## substitutional F on the O site in amorphous Ga-Zn-O (Ga:Zn = 5:1), on a host O site, original nearest neighbours Ga (1.80 Å), Ga (1.83 Å) and Zn (2.03 Å)
HISS results
remark: a learned potential made the glass; not checked against measurements; one site in one model
Fermi level, counted upwards from the conduction band minimum, at which the ion takes two electrons and parts into a neutral O vacancy and a distant ion (charge +1): -0.43 eV